First-principles data

When an O atom (neighbours In at 2.00 Å (which has 4 O), In at 2.02 Å (4 O); 1.95 Å from the defect) with the most spin in its sphere at an O vacancy holding one H (charge 0; as H on metal; the missing O was bonded to 3 In; nearest metals In at 2.2 Å, In at 2.3 Å, In at 2.4 Å, Zn at 3.2 Å and In at 3.7 Å) in a-InGaZnO₄ at a low density of 4.75 g/cm³ is calculated with LAK on r2SCAN geometries (remark: a learned potential made the glass; it may ionize in a larger cell; this form is never the stable one in HSE06), the N_s↑ − N_s↓ in the atom's PAW sphere is 0.006 electrons and the on-site p spin magnetisation within the PAW radius is 0.187 electrons.
When a Zn atom (neighbours O at 1.82, 1.87 and 2.02 Å; nearest metal Ga at 2.86 Å; 2.08 Å from the defect) at an O vacancy with one H 2.4 Å away (charge 0; as H on metal; the missing O was bonded to 1 Ga and 3 Zn; the metals nearest to the vacant site are Ga at 1.7 Å, Zn at 2.1 Å, Zn at 2.1 Å, Zn at 2.5 Å and Ga at 3.2 Å) in amorphous Ga-Zn oxide (Ga:Zn = 1:5) is calculated with LAK on r2SCAN geometries (remark: a learned potential made the glass; this form is never the stable one in HSE06), the N_s↑ − N_s↓ in the atom's PAW sphere is -0.004 electrons, the on-site p spin magnetisation within the PAW radius is 0.008 electrons and the d-orbital spin population in the atom's PAW sphere is 0.015 electrons.
We ran LAK on r2SCAN geometries on an In atom (neighbours O at 2.16, 2.20, 2.21, 2.21, 2.24 and 2.34 Å; nearest metal Ga at 3.05 Å; 6.21 Å from the defect) at an O vacancy holding one H (charge 0; as H on metal; the missing O was bonded to 1 In and 2 Ga; nearest metals In at 2.1 Å, Ga at 2.1 Å, Ga at 2.2 Å, Ga at 3.1 Å and In at 3.4 Å) in non-crystalline In-Ga oxide of metal composition In:Ga = 1:1 (remark: a learned potential made the glass; this form is never the stable one in HSE06) and found that its N_s↑ − N_s↓ in the atom's PAW sphere is 0.004 electrons, its on-site p spin magnetisation within the PAW radius is 0.002 electrons and its d-orbital spin population in the atom's PAW sphere is 0.001 electrons.
When an O atom (neighbours Ga at 1.89 Å (which has 4 O), Zn at 2.00 Å (4 O), In at 2.10 Å (5 O), Ga at 2.20 Å (3 O); 3.98 Å from the defect) at an O vacancy holding one H (charge 0; as H on metal; the missing O was bonded to 1 In, 1 Ga and 1 Zn; nearest metals In at 2.0 Å, Zn at 2.2 Å, Ga at 2.4 Å, Zn at 3.1 Å and Zn at 3.2 Å) in amorphous InGaZnO_x (In/Ga/Zn molar ratio 1/1/2) is calculated with LAK on r2SCAN geometries (remark: a learned potential made the glass; it may ionize in a larger cell; this form is never the stable one in HSE06), the N_s↑ − N_s↓ in the atom's PAW sphere is 0.007 electrons and the on-site p spin magnetisation within the PAW radius is 0.036 electrons.
When an O atom (neighbours Ga at 1.88 Å (which has 4 O), In at 2.11 Å (3 O), In at 2.23 Å (6 O), In at 2.47 Å (6 O); 3.99 Å from the defect) at an O vacancy holding one H (charge 0; as H on metal; the missing O was bonded to 2 In and 2 Ga; nearest metals Ga at 1.9 Å, Ga at 2.1 Å, In at 2.2 Å, In at 2.6 Å and Ga at 3.4 Å) in non-crystalline In-Ga oxide of metal composition In:Ga = 2:1 is calculated with HSE06 on r2SCAN geometries (remark: a learned potential made the glass; the structure isn't a minimum in HSE06; it may ionize in a larger cell; this form is never the stable one in HSE06), the N_s↑ − N_s↓ in the atom's PAW sphere is 0.006 electrons and the on-site p spin magnetisation within the PAW radius is 0.045 electrons.
When an H atom (neighbours Zn at 1.74 Å (which has 4 O), In at 1.94 Å (4 O); nearest O at 2.72 and 2.81 Å) at an O vacancy holding one H (charge 0; as H on metal; the missing O was bonded to 2 In, 1 Ga and 1 Zn; nearest metals Zn at 1.9 Å, Ga at 2.0 Å, In at 2.5 Å, In at 3.0 Å and In at 3.6 Å) in amorphous InGaZnO_x (In/Ga/Zn molar ratio 3/2/1) is calculated with r2SCAN (remark: a learned potential made the glass; it may ionize in a larger cell; this form is never the stable one in HSE06), the N_s↑ − N_s↓ in the atom's PAW sphere is 0.023 electrons.
We ran r2SCAN on an In atom (neighbours O at 2.11, 2.12, 2.12, 2.22 and 2.25 Å; nearest metal Zn at 3.07 Å; 3.85 Å from the defect) at an O vacancy holding one H (charge 0; as H on metal; the missing O was bonded to 1 In and 3 Zn; nearest metals Zn at 1.7 Å, Zn at 2.0 Å, Zn at 2.2 Å, In at 2.7 Å and Zn at 3.2 Å) in non-crystalline In-Zn oxide of metal composition In:Zn = 1:5 (remark: a learned potential made the glass) and found that its N_s↑ − N_s↓ in the atom's PAW sphere is 0.002 electrons, its on-site p spin magnetisation within the PAW radius is 0.003 electrons and its d-orbital spin population in the atom's PAW sphere is 0.001 electrons.
When an O atom (neighbours Ga at 1.83 Å (which has 3 O), Ga at 1.89 Å (3 O), Ga at 2.01 Å (6 O); 2.16 Å from the defect) at an O vacancy with one H 2.9 Å away (charge 0; as H on metal; the missing O was bonded to 3 Ga; the metals nearest to the vacant site are Ga at 1.4 Å, Ga at 1.8 Å, Ga at 2.6 Å, Ga at 3.4 Å and Ga at 3.5 Å) in amorphous Ga2O3 is calculated with r2SCAN (remark: a learned potential made the glass; this form is never the stable one in HSE06), the N_s↑ − N_s↓ in the atom's PAW sphere is 0.005 electrons and the on-site p spin magnetisation within the PAW radius is 0.067 electrons.
We ran LAK on r2SCAN geometries on an In atom (neighbours O at 2.09, 2.11, 2.11, 2.15 and 2.31 Å; nearest metal Ga at 3.09 Å; 4.06 Å from the defect) at an O vacancy holding one H (charge 0; as H on metal; the missing O was bonded to 2 In and 2 Ga; nearest metals Ga at 1.7 Å, Ga at 2.3 Å, In at 2.4 Å, In at 2.6 Å and Ga at 3.6 Å) in non-crystalline In-Ga oxide of metal composition In:Ga = 1:2 (remark: a learned potential made the glass; it may ionize in a larger cell; this form is never the stable one in HSE06) and found that its N_s↑ − N_s↓ in the atom's PAW sphere is 0.003 electrons, its on-site p spin magnetisation within the PAW radius is 0.002 electrons and its d-orbital spin population in the atom's PAW sphere is 0.001 electrons.
We ran HSE06 on r2SCAN geometries on an O atom (neighbours Ga at 1.82 Å (which has 4 O), Ga at 1.84 Å (4 O), Zn at 1.96 Å (3 O); 2.49 Å from the defect) at an O vacancy with one H 2.9 Å away (charge 0; as H on metal; the missing O was bonded to 1 Ga and 3 Zn; the metals nearest to the vacant site are Zn at 1.7 Å, Zn at 1.9 Å, Ga at 3.4 Å, Zn at 3.4 Å and Ga at 3.6 Å) in amorphous Ga-Zn oxide (Ga:Zn = 1:2) (remark: a learned potential made the glass; this form is never the stable one in HSE06) and found that its N_s↑ − N_s↓ in the atom's PAW sphere is 0.005 electrons and its on-site p spin magnetisation within the PAW radius is 0.023 electrons.
We ran LAK on r2SCAN geometries on an H atom (neighbours Ga at 1.68 Å (which has 3 O), Zn at 1.75 Å (3 O); nearest O at 2.78 and 2.83 Å) at an O vacancy holding one H (charge 0; as H on metal; the missing O was bonded to 1 Ga and 2 Zn; nearest metals Ga at 1.9 Å, Zn at 2.0 Å, Zn at 2.3 Å, In at 2.8 Å and Zn at 3.5 Å) in amorphous In-Ga-Zn oxide (In:Ga:Zn = 1:1:4) (remark: a learned potential made the glass; it may ionize in a larger cell; this form is never the stable one in HSE06) and found that its N_s↑ − N_s↓ in the atom's PAW sphere is 0.014 electrons.
When an O atom (neighbours Zn at 1.90 Å (which has 4 O), Zn at 1.95 Å (4 O), In at 2.00 Å (4 O); 2.76 Å from the defect) at an O vacancy holding one H (charge 0; as H on metal; the missing O was bonded to 3 In; nearest metals In at 2.0 Å, In at 2.0 Å, In at 2.3 Å, Zn at 2.8 Å and Zn at 3.0 Å) in amorphous InGaZnO_x (In/Ga/Zn molar ratio 4/2/3) is calculated with r2SCAN (remark: a learned potential made the glass; it may ionize in a larger cell; this form is never the stable one in HSE06), the N_s↑ − N_s↓ in the atom's PAW sphere is 0.003 electrons and the on-site p spin magnetisation within the PAW radius is 0.067 electrons.
We ran HSE06 on r2SCAN geometries on an In atom (neighbours O at 2.08, 2.11, 2.13, 2.25, 2.31 and 2.35 Å; nearest metal Ga at 3.00 Å; 6.2 Å from the defect) at an O vacancy holding one H (charge 0; as H on metal; the missing O was bonded to 1 In, 2 Ga and 1 Zn; nearest metals Ga at 1.8 Å, Ga at 2.2 Å, In at 2.4 Å, Zn at 2.9 Å and Ga at 3.6 Å) in amorphous InGaZnO_x (In/Ga/Zn molar ratio 2/3/1) (remark: a learned potential made the glass; it may ionize in a larger cell; this form is never the stable one in HSE06) and found that its N_s↑ − N_s↓ in the atom's PAW sphere is 0.004 electrons, its on-site p spin magnetisation within the PAW radius is 0.001 electrons and its d-orbital spin population in the atom's PAW sphere is 0.000 electrons.
When an O atom (neighbours Ga at 1.84 Å (which has 4 O), Ga at 1.91 Å (3 O), Zn at 1.98 Å (4 O); 2.77 Å from the defect) at an O vacancy holding one H (charge 0; as H on metal; the missing O was bonded to 2 Ga and 1 Zn; nearest metals Ga at 1.8 Å, Ga at 1.8 Å, Zn at 2.2 Å, Ga at 3.0 Å and Zn at 3.1 Å) in non-crystalline Ga-Zn oxide of metal composition Ga:Zn = 2:1 is calculated with HSE06 on r2SCAN geometries (remark: a learned potential made the glass; this form is never the stable one in HSE06), the N_s↑ − N_s↓ in the atom's PAW sphere is 0.009 electrons and the on-site p spin magnetisation within the PAW radius is 0.049 electrons.
When a Ga atom (neighbours O at 1.81, 1.89 and 1.89 Å; H at 1.62 Å; nearest metal In at 3.04 Å; 1.62 Å from the defect) at an O vacancy holding one H (charge 0; as H on metal; the missing O was bonded to 1 In, 1 Ga and 1 Zn; nearest metals Ga at 2.0 Å, In at 2.1 Å, Zn at 2.5 Å, Zn at 3.3 Å and Zn at 3.7 Å) in amorphous In-Ga-Zn oxide (In:Ga:Zn = 5:1:6) is calculated with LAK on r2SCAN geometries (remark: a learned potential made the glass; it may ionize in a larger cell; this form is never the stable one in HSE06), the N_s↑ − N_s↓ in the atom's PAW sphere is 0.009 electrons, the on-site p spin magnetisation within the PAW radius is 0.016 electrons and the d-orbital spin population in the atom's PAW sphere is 0.003 electrons.
When a Ga atom (neighbours O at 1.81, 1.85 and 1.86 Å; H at 1.80 Å; nearest metal Zn at 2.86 Å; 1.65 Å from the defect) at an O vacancy holding one H (charge 0; as H on metal; the missing O was bonded to 2 Ga and 1 Zn; nearest metals Ga at 1.7 Å, Ga at 1.9 Å, Zn at 2.3 Å, Zn at 3.0 Å and Zn at 3.3 Å) in amorphous Ga-Zn oxide (Ga:Zn = 1:1) is calculated with HSE06 on r2SCAN geometries (remark: a learned potential made the glass; it may ionize in a larger cell; this form is never the stable one in HSE06), the N_s↑ − N_s↓ in the atom's PAW sphere is 0.052 electrons, the on-site p spin magnetisation within the PAW radius is 0.055 electrons and the d-orbital spin population in the atom's PAW sphere is 0.012 electrons.
We ran LAK on r2SCAN geometries on a Zn atom (neighbours O at 1.93, 1.93 and 2.08 Å; nearest metal Ga at 2.81 Å; 2.14 Å from the defect) at an O vacancy with one H 2.0 Å away (charge 0; as H on metal; the missing O was bonded to 2 Ga and 1 Zn; the metals nearest to the vacant site are Ga at 1.6 Å, Zn at 2.1 Å, Ga at 2.3 Å, Ga at 3.1 Å and Zn at 3.1 Å) in amorphous In-Ga-Zn oxide (In:Ga:Zn = 1:2:1) (remark: a learned potential made the glass; this form is never the stable one in HSE06) and found that its N_s↑ − N_s↓ in the atom's PAW sphere is 0.050 electrons, its on-site p spin magnetisation within the PAW radius is 0.053 electrons and its d-orbital spin population in the atom's PAW sphere is 0.011 electrons.
When an In atom (neighbours O at 2.15, 2.21, 2.21, 2.25, 2.28 and 2.32 Å; nearest metal Zn at 3.23 Å; 6.36 Å from the defect) at an O vacancy holding one H (charge 0; as H on metal; the missing O was bonded to 4 In; nearest metals In at 1.8 Å, In at 2.4 Å, In at 2.7 Å, In at 2.7 Å and Zn at 3.4 Å) in non-crystalline In-Zn oxide of metal composition In:Zn = 5:1 is calculated with HSE06 on r2SCAN geometries (remark: a learned potential made the glass; it may ionize in a larger cell; this form is never the stable one in HSE06), the N_s↑ − N_s↓ in the atom's PAW sphere is 0.002 electrons, the on-site p spin magnetisation within the PAW radius is 0.001 electrons and the d-orbital spin population in the atom's PAW sphere is 0.000 electrons.
When an In atom (neighbours O at 2.10, 2.12, 2.15 and 2.21 Å; H at 1.80 Å; nearest metal Zn at 3.03 Å; 1.8 Å from the defect) at an O vacancy with one H 2.4 Å away (charge 0; as H on metal; the missing O was bonded to 2 In, 1 Ga and 1 Zn; the metals nearest to the vacant site are In at 2.0 Å, In at 2.1 Å, Ga at 2.2 Å, Zn at 2.5 Å and Zn at 3.6 Å) in amorphous InGaZnO_x (In/Ga/Zn molar ratio 1/3/2) is calculated with LAK on r2SCAN geometries (remark: a learned potential made the glass; this form is never the stable one in HSE06), the N_s↑ − N_s↓ in the atom's PAW sphere is 0.003 electrons, the on-site p spin magnetisation within the PAW radius is 0.007 electrons and the d-orbital spin population in the atom's PAW sphere is 0.001 electrons.
We ran HSE06 on r2SCAN geometries on an In atom (neighbours O at 2.10, 2.10, 2.12 and 2.13 Å; nearest metal Zn at 2.77 Å; 2.32 Å from the defect) with the most spin in its sphere at an O vacancy holding one H (charge 0; as H on metal; the missing O was bonded to 2 In and 1 Zn; nearest metals Zn at 1.8 Å, In at 2.2 Å, In at 2.3 Å, Zn at 2.9 Å and Ga at 3.5 Å) in amorphous In-Ga-Zn oxide (In:Ga:Zn = 2:1:2) (remark: a learned potential made the glass; it may ionize in a larger cell; this form is never the stable one in HSE06) and found that its N_s↑ − N_s↓ in the atom's PAW sphere is 0.091 electrons, its on-site p spin magnetisation within the PAW radius is 0.060 electrons and its d-orbital spin population in the atom's PAW sphere is 0.017 electrons.
When an H atom (no metal; nearest O at 2.31 and 2.46 Å) with the most spin in its sphere at an O vacancy with two H 3.8 and 4.0 Å away (charge +1; as unbonded H and H on metal; the missing O was bonded to 3 Ga; the metals nearest to the vacant site are Ga at 1.7 Å, Ga at 2.1 Å, Ga at 2.5 Å, Ga at 3.0 Å and Ga at 3.4 Å) in non-crystalline Ga-Zn oxide of metal composition Ga:Zn = 5:1 is calculated with r2SCAN (remark: a learned potential made the glass; this form is never the stable one in HSE06), the N_s↑ − N_s↓ in the atom's PAW sphere is 0.334 electrons.
When an O atom (neighbours Ga at 1.84 Å (which has 4 O), In at 2.12 Å (4 O), In at 2.18 Å (5 O); 3.22 Å from the defect) at an O vacancy with one H 2.3 Å away (charge 0; as H on metal; the missing O was bonded to 4 In; the metals nearest to the vacant site are In at 1.9 Å, In at 2.3 Å, In at 2.6 Å, In at 2.8 Å and In at 3.5 Å) in amorphous InGaZnO_x (In/Ga/Zn molar ratio 2/1/1) is calculated with r2SCAN (remark: a learned potential made the glass; this form is never the stable one in HSE06), the N_s↑ − N_s↓ in the atom's PAW sphere is 0.007 electrons and the on-site p spin magnetisation within the PAW radius is 0.049 electrons.
We ran LAK on r2SCAN geometries on a Zn atom (neighbours O at 1.94, 1.97, 1.98, 2.16 and 2.37 Å; nearest metal Zn at 2.91 Å; 4.36 Å from the defect) at an O vacancy holding one H (charge 0; as H on metal; the missing O was bonded to 1 In, 1 Ga and 2 Zn; nearest metals Ga at 1.9 Å, Zn at 2.0 Å, Zn at 2.3 Å, In at 2.8 Å and Ga at 3.6 Å) in amorphous InGaZnO_x (In/Ga/Zn molar ratio 1/3/6) (remark: a learned potential made the glass; it may ionize in a larger cell; this form is never the stable one in HSE06) and found that its N_s↑ − N_s↓ in the atom's PAW sphere is 0.005 electrons, its on-site p spin magnetisation within the PAW radius is 0.005 electrons and its d-orbital spin population in the atom's PAW sphere is 0.002 electrons.
We ran LAK on r2SCAN geometries on a Ga atom (neighbours O at 1.85, 1.91, 1.92, 1.93 and 2.11 Å; nearest metal Ga at 2.82 Å; 4.23 Å from the defect) at an O vacancy (charge +1; the missing O was bonded to 1 In and 2 Ga; nearest metals In at 2.1 Å, Ga at 2.2 Å, Ga at 2.4 Å, Ga at 2.8 Å and Ga at 2.8 Å) in non-crystalline In-Ga oxide of metal composition In:Ga = 1:5 (remark: a learned potential made the glass; this form is never the stable one in HSE06) and found that its N_s↑ − N_s↓ in the atom's PAW sphere is 0.002 electrons, its on-site p spin magnetisation within the PAW radius is 0.001 electrons and its d-orbital spin population in the atom's PAW sphere is 0.000 electrons.
When an In atom (neighbours O at 2.17, 2.24, 2.24, 2.24 and 2.31 Å; nearest metal Ga at 2.96 Å; 1.95 Å from the defect) with the most spin in its sphere at an O vacancy with one H 3.2 Å away (charge 0; as H on metal; the missing O was bonded to 4 In; the metals nearest to the vacant site are In at 1.9 Å, In at 2.0 Å, In at 2.4 Å, In at 3.8 Å and In at 3.8 Å) in non-crystalline In-Ga oxide of metal composition In:Ga = 3:1 is calculated with r2SCAN (remark: a learned potential made the glass; it may ionize in a larger cell; this form is never the stable one in HSE06), the N_s↑ − N_s↓ in the atom's PAW sphere is 0.125 electrons, the on-site p spin magnetisation within the PAW radius is 0.057 electrons and the d-orbital spin population in the atom's PAW sphere is 0.005 electrons.
We ran LAK on r2SCAN geometries on an H atom (neighbours In at 1.90 Å (which has 5 O), In at 2.06 Å (5 O); nearest O at 2.60 and 2.72 Å) at an O vacancy holding one H (charge 0; as H on metal; the missing O was bonded to 1 In and 2 Zn; nearest metals Zn at 1.9 Å, In at 2.2 Å, Zn at 2.2 Å, In at 2.8 Å and Zn at 3.1 Å) in amorphous InGaZnO_x (In/Ga/Zn molar ratio 2/1/3) (remark: a learned potential made the glass; it may ionize in a larger cell; this form is never the stable one in HSE06) and found that its N_s↑ − N_s↓ in the atom's PAW sphere is 0.021 electrons.
When an O atom (neighbours Ga at 1.86 Å (which has 4 O), Zn at 1.97 Å (4 O), In at 2.19 Å (5 O), In at 2.35 Å (6 O); 3.06 Å from the defect) at an O vacancy with one H 2.4 Å away (charge 0; as H on metal; the missing O was bonded to 2 In, 1 Ga and 1 Zn; the metals nearest to the vacant site are In at 2.0 Å, In at 2.0 Å, In at 2.6 Å, In at 3.3 Å and Ga at 3.5 Å) in amorphous InGaZnO_x (In/Ga/Zn molar ratio 5/1/3) is calculated with LAK on r2SCAN geometries (remark: a learned potential made the glass; the structure isn't a minimum in HSE06; it may ionize in a larger cell; this form is never the stable one in HSE06), the N_s↑ − N_s↓ in the atom's PAW sphere is 0.005 electrons and the on-site p spin magnetisation within the PAW radius is 0.041 electrons.
When an O atom (neighbours Ga at 1.86 Å (which has 4 O), Ga at 1.90 Å (3 O), In at 2.25 Å (6 O); 2.49 Å from the defect) at an O vacancy with one H 3.0 Å away (charge 0; as a hydroxyl; the missing O was bonded to 1 In and 2 Ga; the metals nearest to the vacant site are Ga at 1.4 Å, In at 1.7 Å, Ga at 1.7 Å, Ga at 3.3 Å and Ga at 3.4 Å) in amorphous In-Ga-Zn oxide (In:Ga:Zn = 1:4:1) is calculated with LAK on r2SCAN geometries (remark: a learned potential made the glass; it may ionize in a larger cell), the N_s↑ − N_s↓ in the atom's PAW sphere is 0.005 electrons and the on-site p spin magnetisation within the PAW radius is 0.023 electrons.